formula, space group, case, measured, method, remark, result
La3PtGe2, Pnma, (100) surface, -, r2SCAN, -, E_surf 0.97 J/m2
fourfold vacancy beside Ta and La in HfO2 at Δμ(O) = −1.8 eV, -, -, -, "VASP (PBEsol, Makov-Payne)", -, thermal trap depth of the first electron 1.39 eV; optical trap depth E_opt for the first electron 2.70 eV; correlation energy (U) 0.0873 eV
MgRhAu, P4/nmm, -, -, r2SCAN, the magnetic order is undecided, "maximum local moment m_max 0.60 μB; saturation magnetic polarisation Js 0.00 T; absolute spin polarisation at the Fermi level 0.0 %; lowest energy among non-FM spin configurations, referenced to FM -1 meV per magnetic atom"
Tl2Zn2O3, R32, -, -, r2SCAN+rVV10, -, formation energy from the elements -1.11 eV atom⁻¹
Ba2Rh3Pt (10-11) surface, R-3m, -, -, r2SCAN, -, electron work function 2.05 eV
"SiO2: α-quartz with 3 C added, structure 5b93e0", -, -, -, r2SCAN, -, total energy change from the initial state -1.36 eV
LiBa2IrP, P6_3/mmc, -, -, PBE, -, "maximum local moment m_max 0.61 μB; saturation magnetic polarisation Js 0.08 T; absolute spin polarisation at the Fermi level 92 %; lowest energy among non-FM spin configurations, referenced to FM 13 meV per magnetic atom"
rutile-type CrO2, -, -, saturation moment per atom = 0.69 μB (rutile), r2SCAN+U, -, net spin moment 0.67 Bohr magnetons per atom
NaGe2N3, Cmc21, -, -, r2SCAN, -, effective mass of electrons 0.29 m_0
−0.8%-strained Os/Co3/Pt1/Cu2 multilayer, -, -, -, spin-polarised PBEsol, -, work function Φ 4.63 eV; work of separation of the capping layer 4.04 J/m2
SrRu2Si2, I4/mmm, (001) surface, -, r2SCAN, -, E_surf 1.11 J/m2
HfTiGe2S2 (001) surface, P4/nmm, -, -, r2SCAN, -, E_surf 0.44 J/m2
ThCu2Si2 (116) surface, I4/mmm, -, -, r2SCAN+rVV10, -, electron work function 3.97 eV
ZrTeSe, P3m1, -, -, optB86b-vdW, -, energy cost of exfoliation per unit area (ΔE_exf) 24.7 meV Å⁻²
La2Co8B8H, P-1, spin polarisation off, -, r2SCAN, -, formation energy from the elements -0.31 eV atom⁻¹
CsCaSb, P4/nmm, -, -, DD-RSH-CAM with spin-orbit coupling, -, theoretical bandgap 2.69 eV